Calculated properties

| compound | space group | functional | result |
|---|---|---|---|
| Cu$_{3}$EuNi$_{2}$ | P6/mmm | r²SCAN | interband ε2 (0.5 eV) 79; interband ε2 (0.75 eV) 62; interband ε2 (1 eV) 41; interband ε2 (1.25 eV) 27; interband ε2 (1.5 eV) 23; interband ε2 (2 eV) 16 |
| Au$_{4}$CaIn$_{2}$Zn | R-3m | r²SCAN | interband ε2 (3 eV) 6.7; interband ε2 (5 eV) 4.1 |
| AgCuIn | Ima2 | r²SCAN | interband ε2 (3 eV) 7.4; interband ε2 (5 eV) 3.8 |
| B$_{3}$NTi$_{3}$ | Cmcm | r²SCAN | interband ε2 (3 eV) 12; interband ε2 (5 eV) 8.9 |
| Bi$_{3}$NZr$_{5}$ | P6$_{3}$/mcm | r²SCAN | interband ε2 (0.5 eV) 50; interband ε2 (0.75 eV) 44; interband ε2 (1 eV) 35; interband ε2 (1.25 eV) 34; interband ε2 (1.5 eV) 28; interband ε2 (2 eV) 21 |
| InNTiY$_{2}$ | P4/mmm | r²SCAN | interband ε2 (0.5 eV) 20; interband ε2 (0.75 eV) 20; interband ε2 (1 eV) 18; interband ε2 (1.25 eV) 20; interband ε2 (1.5 eV) 20; interband ε2 (2 eV) 18 |
| Ag$_{3}$F$_{12}$Li$_{4}$Rb | Im-3 | r²SCAN | interband ε2 (3 eV) 0.86; interband ε2 (5 eV) 0.51 |
| TaCoRuIn | F-43m | r²SCAN | interband ε2 (3 eV) 31; interband ε2 (5 eV) 10 |
| La2Rh3Cu | R-3m | r²SCAN | interband ε2 (3 eV) 19; interband ε2 (5 eV) 9.2 |
| La$_{4}$SbSi$_{2}$ | I-42d | r²SCAN | interband ε2 (0.5 eV) 19; interband ε2 (0.75 eV) 11; interband ε2 (1 eV) 21; interband ε2 (1.25 eV) 23; interband ε2 (1.5 eV) 18; interband ε2 (2 eV) 13 |
| Cu$_{2}$TeY$_{5}$ | I4/mcm | r²SCAN | interband ε2 (0.5 eV) 64; interband ε2 (0.75 eV) 46; interband ε2 (1 eV) 38; interband ε2 (1.25 eV) 26; interband ε2 (1.5 eV) 19; interband ε2 (2 eV) 14 |
| ScZr4Ru5 | P4/mmm | r²SCAN | interband ε2 (0.5 eV) 29; interband ε2 (0.75 eV) 23; interband ε2 (1 eV) 20; interband ε2 (1.25 eV) 24; interband ε2 (1.5 eV) 28; interband ε2 (2 eV) 22 |
| AsBa$_{2}$PPt$_{6}$ | R-3m | r²SCAN | interband ε2 (3 eV) 12; interband ε2 (5 eV) 6.1 |
| Au$_{2}$GeLa$_{2}$Pd$_{4}$ | I4/mmm | r²SCAN | interband ε2 (0.5 eV) 54; interband ε2 (0.75 eV) 45; interband ε2 (1 eV) 31; interband ε2 (1.25 eV) 24; interband ε2 (1.5 eV) 20; interband ε2 (2 eV) 13 |
| Au$_{2}$Zn$_{6}$Zr | C2/m | r²SCAN | interband ε2 (3 eV) 21; interband ε2 (5 eV) 5.2 |
| CoFe$_{3}$ | Cmmm | r²SCAN | interband ε2 (3 eV) 15; interband ε2 (5 eV) 5.8 |